Calculated properties

Calculations on the reaction HF* → F* + H* on Rh(111) precovered with 11.9 O per nm² (1.01 nm² cell) with harmonic transition-state theory on RPBE//rev-vdW-DF2 yield a log10 k$_{fwd}$ (s⁻¹) at 200 °C of -1.3, a log10 k$_{fwd}$ (s⁻¹) at 300 °C of 0.9, a log10 k$_{fwd}$ (s⁻¹) at 400 °C of 2.5, a log10 of the backward rate constant in site⁻¹ s⁻¹ at 300 °C and unit coverages of 9.0 and a log10 of the reactive sticking probability at 300 °C, assuming no blocking by the layer of -13.5. Calculations on the reaction CH$_{3}$NC* + O* → CH$_{2}$NC* + OH* on the Ni(111) surface with harmonic transition-state theory on r2SCAN+rVV10//rev-vdW-DF2 (remark: the same calculation in rev-vdW-DF2 missed its lab check on barriers) yield a log10 of the forward rate coefficient in s⁻¹ per surface site at 200 °C, for unit coverages of the reactants of 1.9, a log10 of the forward rate coefficient in s⁻¹ per surface site at 300 °C, for unit coverages of the reactants of 3.6, a log10 of the forward rate coefficient in s⁻¹ per surface site at 400 °C, for unit coverages of the reactants of 4.8 and a log10 of the backward rate constant in site⁻¹ s⁻¹ at 300 °C and unit coverages of 8.0. With harmonic transition-state theory on rev-vdW-DF2, we obtain for the reaction AlF2I* → AlFI* + F* on Al/Co-terminated CoAl(110) (remark: this method missed its lab check on barriers; a pose with a barely broken bond is lower) a log10 k$_{fwd}$ (s⁻¹) at 200 °C of 6.5, a log10 k$_{fwd}$ (s⁻¹) at 300 °C of 7.7 and a log10 k$_{fwd}$ (s⁻¹) at 400 °C of 8.5. With harmonic transition-state theory on r2SCAN+rVV10//rev-vdW-DF2, we obtain for the reaction SiClOCH3* → CH3O* + SiCl* on Si-terminated NbSi2(10-12) (remark: the same calculation in rev-vdW-DF2 missed its lab check on barriers; the barrier may be too low, as DFT didn't follow the whole path) a log10 k$_{fwd}$ (s⁻¹) at 200 °C of 10.9, a log10 k$_{fwd}$ (s⁻¹) at 300 °C of 11.1, a log10 k$_{fwd}$ (s⁻¹) at 400 °C of 11.4 and a log10 of the backward rate constant in site⁻¹ s⁻¹ at 300 °C and unit coverages of 5.1. Calculations on NH + O → OH + N (all species adsorbed on Ni-terminated δ-Ni$_{2}$Si(100), indexed with b < a < c) with harmonic transition-state theory on optB88-vdW//rev-vdW-DF2 (remark: the same calculation in rev-vdW-DF2 missed its lab check on barriers) yield a log10 of the forward rate coefficient in s⁻¹ per surface site at 200 °C, for unit coverages of the reactants of 5.5, a log10 of the forward rate coefficient in s⁻¹ per surface site at 300 °C, for unit coverages of the reactants of 6.8, a log10 of the forward rate coefficient in s⁻¹ per surface site at 400 °C, for unit coverages of the reactants of 7.7 and a log10 of the backward rate constant in site⁻¹ s⁻¹ at 300 °C and unit coverages of 10.9. With harmonic transition-state theory on rev-vdW-DF2, we obtain for the reaction H2* + F* → HF* + H* on Al-terminated RuAl(100) (remark: this method missed its lab check on barriers) a log10 of the forward rate coefficient in s⁻¹ per surface site at 200 °C, for unit coverages of the reactants of -6.1, a log10 of the forward rate coefficient in s⁻¹ per surface site at 300 °C, for unit coverages of the reactants of -3.1 and a log10 of the forward rate coefficient in s⁻¹ per surface site at 400 °C, for unit coverages of the reactants of -1.2. Calculations on scission of surface-bound CH$_{3}$NH into surface-bound CH$_{3}$ and NH on the Co/Si termination of CoSi(100) with harmonic transition-state theory on rev-vdW-DF2 (remark: this method missed its lab check on barriers) yield a log10 k$_{fwd}$ (s⁻¹) at 200 °C of -5.2, a log10 k$_{fwd}$ (s⁻¹) at 300 °C of -1.9, a log10 k$_{fwd}$ (s⁻¹) at 400 °C of 0.4 and a log10 of the backward rate constant in site⁻¹ s⁻¹ at 300 °C and unit coverages of -1.2. Calculations on the reaction Cu(iPr-amd)* → Cu* + iPr-amd* on Al-terminated θ-CuAl2(001) precovered with 3.8 CH3 per nm² (1.83 nm² cell, iPr-amd: N,N'-diisopropylacetamidinate) with harmonic transition-state theory on r2SCAN+rVV10//rev-vdW-DF2 (remark: the same calculation in rev-vdW-DF2 missed its lab check on clean surfaces' barriers; the surface itself rearranges; the layer rearranges into a lower form than its reference; the search may have missed a lower arrangement of the layer; may be too fast, as any rise to the separated fragments isn't counted) yield a log10 k$_{fwd}$ (s⁻¹) at 200 °C of 2.9, a log10 k$_{fwd}$ (s⁻¹) at 300 °C of 4.5, a log10 k$_{fwd}$ (s⁻¹) at 400 °C of 5.7 and a log10 of the reactive sticking probability at 300 °C, assuming no blocking by the layer of 0.0.